DFT results

TmAgPb (P-62m) was studied in r2SCAN (remark: 4f levels left out), where its theoretical electronic band gap E$_g$ with SOC included equals 0.00 eV. Zr$_6$VTe$_2$ (#189) was studied in r2SCAN, where its theoretical electronic band gap E$_g$ with SOC included equals 0.00 eV. Cs$_3$Pb$_2$Cl$_9$ (#164) was studied in HSE06, where its theoretical electronic band gap E$_g$ with SOC included equals 0.00 eV. LaIr$_2$SnAs (#129) was studied in HSE06, where its theoretical electronic band gap E$_g$ with SOC included equals 0.00 eV.